First-principles data

We ran HSE06 (relaxed in HSE06) on one added water molecule (whole or as two hydroxyls) in amorphous In-Zn oxide (In:Zn = 1:2) (at a site beside a void where it rests at charge 0 as two hydroxyls, with O bonded to Zn at 2.07 Å, Zn at 2.09 Å, In at 2.19 Å, and O bonded to Zn at 2.17 Å, In at 2.20 Å, Zn at 2.21 Å) (remark: a learned potential made the glass; not checked against measurements, and a related check on crystals missed; one site in one model) and found that its energy as two hydroxyls less that as the whole molecule is -0.62 eV.

When gaseous InCl2(dmp) (name: dichloro(3-dimethylaminopropyl)indium) is calculated with binary-encounter-Bethe (BEB) theory on Hartree-Fock orbitals with an ωB97M-V threshold (remark: not checked against measurements), the total electron-impact ionization cross section at 70 eV is 24.2 Å², the total electron-impact ionization cross section at 100 eV is 23.7 Å², the total electron-impact ionization cross section at 200 eV is 19.0 Å², the total electron-impact ionization cross section at 500 eV is 11.3 Å² and the total electron-impact ionization cross section at 1000 eV is 6.90 Å².

When Ti_i in diamond cubic Si (Fd-3m) (charge +2, spin 1, about C3v symmetry, nucleus: Si with 4 Si at 2.34 to 2.42 Å and 1 Ti at 2.51 Å, 2.51 Å from the atom with the most spin) is calculated with r2SCAN on HSE06 geometries (remark: the isotropic part lacks core polarization), the isotropic ²⁹Si hyperfine coupling a is 9.54 MHz and the axial ²⁹Si hyperfine coupling b (A∥ = a + 2b) is 0.29 MHz.

When H2 adsorbed on a full inhibitor layer of butylphosphonic acid (bound by BuPO3H2 → PC4H10O3* + ½ H2; 5.4 per nm²) on clean copper (111) surface (slab cell with a surface area of 1.48 nm²) is calculated with transition-state theory on r2SCAN+rVV10 (remark: this method missed its lab check on layers' densities and losses; includes a rearrangement of the surface), the log10 of the prefactor of molecular desorption in s⁻¹ (250 °C) is 11.3, the log10 of the rate constant of molecular desorption in s⁻¹ (150 °C) is 12.0, the log10 of the rate constant of molecular desorption in s⁻¹ (250 °C) is 11.9, the log10 of the rate constant of molecular desorption in s⁻¹ (350 °C) is 11.8 and the log10 of the rate constant of molecular desorption in s⁻¹ (450 °C) is 11.7.

We ran transition-state theory on rev-vdW-DF2//r2SCAN+rVV10 on the reaction O-H* + Hf(NMe2)4 → O-Hf(NMe2)3* + HNMe2 (Hf(NMe2)4 = tetrakis(dimethylamido)hafnium) at a full inhibitor layer of methanesulfonic acid (bound by MeSO3H + OH* → CH3SO3* + H2O; 3.4 per nm²) on amorphous SiO2 surface with an OH density of 4.1 nm⁻² (lateral cell area 1.45 nm², under 10 Pa of gas) (remark: not checked against measurements; from a constrained structure, not a true saddle; one patch of a glass that a learned potential made; the slab has a lower form; with estimated vibrations) and found that its log10 of the net rate per site in s⁻¹, ignoring competing reactions (150 °C) is -19.0, its log10 of the net rate per site in s⁻¹, ignoring competing reactions (250 °C) is -16.4 and its log10 of the net rate per site in s⁻¹, ignoring competing reactions (350 °C) is -14.6.

When the reaction [C2H3O2]* + Hf(OtBu)4 → OtBu* + [C2H3O2]Hf(OtBu)3* (Hf(OtBu)4 = tetrakis(tert-butoxo)hafnium) at a full inhibitor layer of acetic acid (bound by AcOH + OH* → C2H3O2* + H2O; 6.7 per nm²) on amorphous HfO2 surface with an OH density of 6.7 nm⁻² (slab cell with a surface area of 1.19 nm²) is calculated with ωB97M-V//r2SCAN+rVV10 (remark: not checked against measurements; from a constrained structure, not a true saddle; one patch of a glass that a learned potential made; other bonds change too), the transition-state energy (relative to the separated reactants) is 0.62 eV.

When a freestanding (001)-oriented rutile TiO2 (P42/mnm) film 16 cation layers thick (clean slab) is calculated with one-shot HSE06 on r2SCAN+rVV10 orbitals and geometries (remark: not checked against measurements; one-shot gaps come out too wide in this compound; the k-mesh can miss a band edge), the electron affinity (from the bulk band edge, mean of both faces) is 2.83 eV.

When Ge(SiH3)(OH)2–SiH3 + H3O⁺(aq) (Ge–Si acid hydrolysis, SiGe cluster model) (3 further explicit waters, etchant at 1 mol/L, an alternative to the lowest path found, dissociative path) is calculated with r2SCAN-D4/SMD//B3LYP-D4 (remark: this method missed its lab check; rough, as a constrained structure stands in for a saddle; probably too high, as the hydronium must stay beside the bond; ωB97M-V's barriers for Ge and SiGe are far above those from measured etch rates), the Gibbs energy barrier at 25 °C (largest rise from the reactants or any minimum reached first) is 182.1 kJ/mol.

We ran r2SCAN with HSE06 band edges on Ru on Al's site in YAl3N4 (Cm) (an ordered alloy, on the 2a site with 4 N neighbours at a mean 1.95 Å, with the pure elements as reservoirs) (remark: not checked against measurements) and found that its formation energy with Fermi level in mid gap is 5.11 eV and its most stable charge with Fermi level in mid gap is 1 e.

When wurtzite AlN with Zr on 12.5% of the cation sites and compensating vacancies on 4.17% of the cation sites (stress-free, one quasi-random Al40Zr6N48 cell, single domain) is calculated with GGA-PBEsol (remark: not checked against measurements), the elastic constant C11 is 313 GPa, the elastic constant C12 is 136 GPa, the elastic constant C13 is 110 GPa, the elastic constant C33 is 243 GPa and the elastic constant C44 is 97 GPa.

When Ru_Al in ordered Ga0.125Al0.875N (Cm) (ordered alloy, Wyckoff position 4b, coordinated by 4 N at an average distance of 1.89 Å) is calculated with r2SCAN with HSE06 band edges (remark: a charge may not be stable), the highest stable charge is 3 e.

When the gas-phase reaction GeCl3(OiPr) → GeCl3 + OiPr is calculated with ωB97M-V//PBE0-D3(BJ) (remark: not checked against measurements), the bond dissociation enthalpy at 298 K is 358.8 kJ/mol, the Gibbs energy of reaction at 298 K and 1 bar is 303 kJ/mol, the Gibbs energy of reaction at 500 K and 1 bar is 263 kJ/mol and the Gibbs energy of reaction at 700 K and 1 bar is 223 kJ/mol.

We ran r²SCAN on Ir_Ga in wurtzite GaN and found that its distance from the Ir atom to its nearest neighbour, N (charge +2) is 1.94 Å, its displacement of the Ir atom from the lattice site (charge +2) is 0.08 Å, its distance from the Ir atom to its nearest neighbour, N (charge +1) is 2.00 Å, its displacement of the Ir atom from the lattice site (charge +1) is 0.11 Å, its distance from the Ir atom to its nearest neighbour, N (charge 0) is 2.06 Å and its displacement of the Ir atom from the lattice site (charge 0) is 0.01 Å.

We ran r²SCAN on an O atom (bonded to 1 In and 3 Zn; 3.11 Å from the defect) at interstitial H (charge -1; as H on metal; nearest metals Ga at 1.6 Å, Zn at 1.9 Å, Ga at 2.5 Å, Zn at 3.2 Å and Zn at 3.5 Å) in amorphous In-Ga-Zn-O (In:Ga:Zn = 1:3:6) (remark: not checked against measurements; a learned potential made the glass; usually not the lowest form at this charge; without the cell's charged background, about 0.2 eV higher per unit of positive charge; with the core hole its sign may differ) and found that its initial-state O 1s binding-energy shift (relative to its element's mean in the defect-free film) is 0.39 eV and its initial-state O 1s binding-energy shift (relative to the same atom without the defect) is -0.08 eV.

We ran RPBE on S at the Σ5 (210)[001] symmetric tilt grain boundary in fcc Ir (one solute atom per 0.83 nm²) (remark: only its sign in r2SCAN was checked against measurements; the fracture surfaces are metastable) and found that its Rice-Wang change in the work of separation per solute atom (negative if embrittling) (solute at its most stable site on either fracture surface) is -3.37 eV.

We ran r²SCAN on H_i in a-In-Ga-O (In:Ga = 3:1) (simulation cell of 180 atoms, sample ID 8, Fermi level at the conduction band bottom, energies vs. ½H2) (remark: a learned potential made the glass; not checked against measurements) and found that its formation energy at the most stable site (charge +1) is -1.69 eV and its formation energy at the most stable site (charge -1, counting only the hydride at -1) is 1.44 eV.

We ran r2SCAN+rVV10 on a (11-20) slab in vacuum with 10 cation layers cleaved from bulk wurtzite ZnO (space group P6_3mc) (clean film held at -2% biaxial lattice strain) (remark: not checked against measurements) and found that its effective coordination number in cation layer 1 (counted from the surface, mean of both faces) is 3.0, its effective coordination number in cation layer 2 (counted from the surface, mean of both faces) is 4.0, its effective coordination number in cation layer 3 (counted from the surface, mean of both faces) is 4.0, its effective coordination number in cation layer 4 (counted from the surface, mean of both faces) is 4.0 and its effective coordination number in cation layer 5 (counted from the surface, mean of both faces) is 4.0.

When the gas-phase ion-pair formation e⁻ + SnClBr2 → SnBr2⁺ + Cl⁻ + e⁻ is calculated with r2SCAN-D4//ωB97X-D3(BJ) (remark: not checked against measurements), the thermochemical threshold energy at 0 K is 7.90 eV.

We ran r2SCAN+rVV10 on H2 adsorbed on a full inhibitor layer of CF3COOH (bound by CF3COOH + NH2* → C2O2F3* + NH3; 3.4 per nm²) on a-Si3N4 with an areal density of 4.3 per nm² for NH2 and 4.3 per nm² for NH (slab cell with a surface area of 1.16 nm²) (remark: one patch of a glass that a learned potential made; the slab has a lower form) and found that its shortest distance from the molecule's H to the surface's H is 2.41 Å and its net Bader charge of the adsorbed molecule is 0.00 e.

We ran r2SCAN on r2SCAN+rVV10 geometries on one Kr atom in non-crystalline HfSiO4 (guest in the most stable position of one cell, its centre 2.59 Å from the nearest atom of the empty glass, nearest guest–host pair Kr–O at 2.82 Å) (remark: not checked against measurements; a learned potential made the glass) and found that its solution energy (from the free gas, negative if bound) is 0.56 eV.

When a P4mm PbTiO3(001) ferroelectric capacitor with MoO2-terminated SrMoO3(001) top and bottom electrodes in short circuit (ferroelectric thickness 17 cation layers, PbO terminal planes, cubic perovskite SrMoO3 contacts strained to match the film, ideally abrupt interfaces, one domain) is calculated with r2SCAN+rVV10 (remark: not checked against measurements), the out-of-plane strain in the film's middle (relative to the bulk at the same in-plane lattice) is -2.4 % and the mean out-of-plane polar cation-anion offset in the bulk is 0.41 Å.

We ran LC-ωPBE-D3(BJ)/SMD//B3LYP-D4 on the aqueous cleavage of the Si-Cl bond of Si(OSiH3)2(OH)-Cl (a cluster model of SiO2 with leftover Cl) by acid hydrolysis with H3O⁺ (3 additional explicit water molecules, 1 M etchant, associative mechanism) (remark: this method missed its lab check; probably too high, as the hydronium must stay beside the bond) and found that its Gibbs energy of the reactant complex relative to the separated reactants (25 °C) is 36.7 kJ/mol, its Gibbs energy of the first transition state relative to the separated reactants (Si-O forms, 25 °C) is 69.5 kJ/mol, its Gibbs energy of the intermediate relative to the separated reactants (adduct, 25 °C) is 61.6 kJ/mol, its Gibbs energy of the second transition state relative to the separated reactants (Si-Cl breaks and H transfer, 25 °C) is 74.5 kJ/mol and its Gibbs energy of the product complex relative to the separated reactants (25 °C) is 36.5 kJ/mol.

When AlCl3 adsorption on clean Ia-3 In2O3(111) (molecular adsorption, coverage 0.56 nm⁻²) is calculated with RPBE-D3//r2SCAN+rVV10 (remark: not checked against measurements; counts from the monomer, though the vapour can be largely dimers), the adsorption energy (negative if bound) is -2.74 eV.

We ran r²SCAN on an O atom (bonded to 3 In and 1 Zn; 2.76 Å from the defect) at interstitial H (charge -1; as H on metal; nearest metals Zn at 1.6 Å, In at 1.9 Å, Zn at 2.9 Å, In at 3.1 Å and Ga at 3.2 Å) in amorphous InGaZnO4 generated with a cooling rate of 270 K/ps (remark: such values missed their lab check; a learned potential made the glass; usually not the lowest form at this charge) and found that its quadrupole coupling C_Q of ¹⁷O is 1.20 MHz and its field-gradient asymmetry η is 0.81.